DFT results

bare (0001) face of ruthenium, bis(cyclopentadienyl)ruthenium adsorbed on a full inhibitor layer of 3-hexyne (bound by hexyne → C6H9* + ½ H2; 3.2 per nm²), 1.57 nm² cell by transition-state theory on r2SCAN+rVV10 (remark: not checked against measurements; with estimated vibrations) -> Arrhenius E_des for intact molecular desorption at 250 °C 0.56 eV, log10 of the pre-exponential for desorption of the adsorbed molecule without reaction, in s⁻¹, at 250 °C 16.3, log10 of the first-order rate constant for molecular desorption in s⁻¹ at 150 °C 9.6, log10 of the first-order rate constant for molecular desorption in s⁻¹ at 250 °C 10.9, log10 of the first-order rate constant for molecular desorption in s⁻¹ at 350 °C 11.7
amorphous InGaZnO4 with 6.9 OH/nm², reaction O-H* + WF6 → O-WF5* + HF (first ligand exchange), 1.16 nm² cell by transition-state theory on ωB97M-V//r2SCAN+rVV10 (remark: r2SCAN+rVV10 missed its lab check on barriers; a lower path may exist; one patch of a glass that a learned potential made; other bonds change too; the products lie above the transition state) -> log10(k/s⁻¹) from the adsorbed state at 100 °C 7.5, log10(k/s⁻¹) from the adsorbed state at 200 °C 8.6, log10(k/s⁻¹) from the adsorbed state at 300 °C 9.4, log10(k/s⁻¹) from the adsorbed state at 400 °C 9.9
interstitial C at the asymmetric 35.4° grain boundary (1 -4 1)/(-11 -4 5) (Σ27) in fcc Rh, site ranked 41 of 129 from the most stable by a learned potential, 1.09 solute atoms per nm² by GGA-PBEsol (remark: not checked against measurements) -> energy change on moving the solute from its most stable site in bulk Rh to this site (negative if bound) -0.48 eV
SiMe3(NMe2) adsorbed on hydroxylated monoclinic ZrO2(-111), with 4.5 bridging OH per nm², coverage 0.75 per nm², intact by r2SCAN+rVV10 (remark: a bond of the surface opens) -> deformation energy of the substrate 0.39 eV, adsorbate preparation energy 0.31 eV, interaction energy of the deformed adsorbate and surface -1.67 eV, nonlocal dispersion component of E_ads -0.59 eV
cubic CoSi2 (Fm-3m), Cl_Si by r2SCAN + defect scattering theory (remark: not checked against measurements) -> residual resistivity per atomic percent in the dilute limit 8.58 μΩ cm per at.%
gas-phase reaction MoF6 + H2 → MoHF5 + HF by transition-state theory on ωB97M(2)//PBE0-D3(BJ) (remark: not checked against measurements) -> log10(k′/s⁻¹), with k′ the pseudo-first-order rate constant at 100 Pa co-reactant and 200 °C -14.8, log10(k′/s⁻¹), with k′ the pseudo-first-order rate constant at 100 Pa co-reactant and 300 °C -11.4, log10(k′/s⁻¹), with k′ the pseudo-first-order rate constant at 100 Pa co-reactant and 400 °C -9.0
a-InGaZnO (In:Ga:Zn = 3:1:1), In atom (neighbours O at 2.13, 2.16, 2.20, 2.26 and 2.57 Å; H at 1.79 Å; nearest metal Ga at 3.01 Å; 1.79 Å from the defect) at interstitial H (charge -1; as H on metal; nearest metals In at 1.8 Å, Ga at 1.8 Å, In at 3.1 Å, Ga at 3.1 Å and In at 3.4 Å) by HSE06 on r2SCAN geometries (remark: such values missed their lab check, which had only other elements; a learned potential made the glass; usually not the lowest form at this charge) -> QCC C_Q for In-115 -322 MHz, electric-field-gradient (EFG) asymmetry η 0.22
amorphous In-Ga-Zn oxide (In:Ga:Zn = 4:2:3), Ga atom (bonded to 4 O; 3.57 Å from the defect) at an O vacancy (charge +2; the missing O was bonded to 1 Ga and 2 Zn; nearest metals Zn at 2.0 Å, Ga at 2.1 Å, Zn at 2.3 Å, In at 3.5 Å and Ga at 3.6 Å) by HSE06 on r2SCAN geometries (remark: such values missed their lab check; a learned potential made the glass) -> gallium-71 quadrupolar coupling C_Q 20.0 MHz
NaCl-type AlN with B substituting 12.5% of the cations, stress-free, one quasi-random Al42B6N48 cell by HSE06 on r2SCAN+rVV10 geometries (remark: the same calculation in r2SCAN+rVV10 missed its lab check) -> total energy relative to the wurtzite structure 399.0 meV per formula unit
vacancy-compensated Mg-doped Pca2₁ Hf0.5Zr0.5O2, Mg on 3.12% of cation sites and vacancies on 1.56% of O sites, (001) film at 0% biaxial strain, one quasi-random Zr16Hf15MgO63 cell, uniform polarization reversal with oxygen crossing the cation planes, through Pbcm by GGA-PBEsol (remark: not checked against measurements) -> polarisation switching barrier 148.3 meV per formula unit, relative energy of the reversed state (initial state = 0, dopants not redistributed) 0.5 meV per formula unit, Ps = ΔP/2 along the c axis 66.0 μC/cm2
Mo(C2H4)Cl4/Mo(110) adsorption system by RPBE//rev-vdW-DF2 (remark: the same calculation in rev-vdW-DF2 missed its lab check; some starts fell apart, so it may be short-lived) -> ΔE_form (ref. Mo(s), CH4(g), HCl(g), H2(g)) -1.90 eV
a-InGaZnO (In:Ga:Zn = 1:2:1), O atom (bonded to 2 In, 1 Ga and 1 Zn; 3.85 Å from the defect) at interstitial H (charge +1; as a hydroxyl; nearest metals Zn at 2.5 Å, Zn at 2.5 Å, Zn at 2.5 Å, Ga at 3.2 Å and Ga at 3.2 Å) by HSE06 on r2SCAN geometries (remark: such values missed their lab check; a learned potential made the glass; the sign means little, as η is near 1) -> C_Q (e²qQ/h) of ¹⁷O 1.93 MHz
missing oxygen atom in amorphous In-Ga-Zn oxide with In, Ga and Zn in the atomic ratio 1:4:1, 174-atom sample no. 4, Fermi level at the conduction band minimum, against ½O2 by DD-PBE0 (remark: a learned potential made the glass; not checked against measurements) -> formation energy E^f[X^q] of the lowest-energy site, q = +2 3.86 eV, formation energy E^f[X^q] of the lowest-energy site, q = 0 2.35 eV
amorphous Al2O3 with 7.2 OH/nm², WCl5 adsorbed on a full inhibitor layer of aniline (bound by aniline + OH* → C6H6N* + H2O; 4.5 per nm²), less one molecule per cell,, 1.11 nm² cell by transition-state theory on rev-vdW-DF2//r2SCAN+rVV10 (remark: not checked against measurements; one patch of a glass that a learned potential made; the slab has a lower form; with estimated vibrations) -> log10 of the first-order rate constant for molecular desorption in s⁻¹ at 250 °C 12.6
a-InGaZnO (In:Ga:Zn = 1:3:2), Zn atom (bonded to 4 O; 3.38 Å from the defect) at interstitial H (charge +1; as a hydroxyl; nearest metals Ga at 2.3 Å, Zn at 2.4 Å, Ga at 3.3 Å, Zn at 3.3 Å and Zn at 3.4 Å) by r²SCAN (remark: such values missed their lab check; a learned potential made the glass) -> ⁶⁷Zn quadrupole coupling C_Q (eQV_zz/h) -7.7 MHz, electric-field-gradient (EFG) asymmetry η 0.46
Be-substituted rocksalt MgO (2 Be_Mg per 16-f.u. cell), lowest arrangement found, stress-free by r2SCAN+rVV10 (remark: not checked against measurements) -> formation energy from 0.875 MgO (rock salt) + 0.125 BeO (wurtzite) 183.1 meV per formula unit
Ir(111)/w-Al0.67Sc0.33N(0001)/Ir(111) capacitor in short circuit, 8 cation planes thick, ordered alloy with zigzag chains of the rarer cation, fcc Ir strained to fit the film, abrupt single-domain model, planes counted from the interface that the polarization points away from by r2SCAN+rVV10 (remark: not checked against measurements) -> mean cation Bader charge q_Bader in cation plane 7 2.23 e, mean cation Bader charge q_Bader in cation plane 8 2.17 e
Si (Fd-3m), ordered alloy with C substituting for 1 of 32 Si atoms, neutral Si31C cell of symmetry I-43m, in tension along [111], other stresses relaxed by GGA-PBEsol (remark: past the peak, where the crystal may have given way) -> true tensile stress σ at ε = 14.7% 16.5 GPa
decomposition of adsorbed CHC to adsorbed CH and adsorbed atomic carbon on Ni/Si-terminated NiSi(111) by harmonic transition-state theory on RPBE//rev-vdW-DF2 (remark: the saddle has no imaginary mode on a rigid slab; the surface itself rearranges; the barrier may be too low, as DFT didn't follow the whole path) -> decadic logarithm of the forward rate coefficient in s⁻¹ at 200 °C -3.2, decadic logarithm of the forward rate coefficient in s⁻¹ at 300 °C -0.4, decadic logarithm of the forward rate coefficient in s⁻¹ at 400 °C 1.7
amorphous SiO2 with 4.1 OH/nm², reaction O-H* + SiMe(NMe2)3 → O-SiMe(NMe2)2* + HNMe2 (SiMe(NMe2)3 = tris(dimethylamino)(methyl)silane), 1.45 nm² cell by r2SCAN+rVV10 (remark: one patch of a glass that a learned potential made; the slab has a lower form) -> newly formed Si-O bond length in the product 1.70 Å
the reaction (Cp)* → CHCHCHCHCH* on Co/Si-terminated CoSi(100) by optB88-vdW//rev-vdW-DF2 (remark: the same calculation in rev-vdW-DF2 missed its lab check; the barrier may be too low, as DFT didn't follow the whole path) -> forward activation barrier from the adsorbed reactant 1.09 eV
antipolar orthorhombic (Pbca) HfO2, clamped to the polar phase's (101) plane at -3% biaxial strain, in its own lowest orientation by r2SCAN+rVV10 -> cell volume divided by the number of cation sites 31.86 Å3, in-plane film stress, averaged over the two in-plane directions (tensile > 0) -12.3 GPa
(-111) face of β-ZrF4, reaction Zr(HCOO)* + F* + HCOOH(g) → Zr(HCOO)2* + HF(g) at a top Zr atom (originally bonded to 6 F), 1.80 nm² cell by RPBE//r2SCAN+rVV10 (remark: not checked against measurements) -> ΔE of ligand uptake 0.52 eV
gas-phase reaction MoOF4 + Si(OH)(CH3)(OSiH3)2 → Mo(OSi(CH3)(OSiH3)2)(OH)F4, second reactant: a molecular model of a silanol beside a methyl; surface modeled: a low-k organosilicate by transition-state theory with Eckart tunneling on PW6B95-D3(BJ)//ωB97X-D3(BJ) (remark: not checked against measurements) -> log10 of the high-pressure-limit rate constant (cm³ molecule⁻¹ s⁻¹) at 100 °C -26.8, log10 of the high-pressure-limit rate constant (cm³ molecule⁻¹ s⁻¹) at 200 °C -24.7, log10 of the high-pressure-limit rate constant (cm³ molecule⁻¹ s⁻¹) at 300 °C -23.3, log10 of the high-pressure-limit rate constant (cm³ molecule⁻¹ s⁻¹) at 400 °C -22.3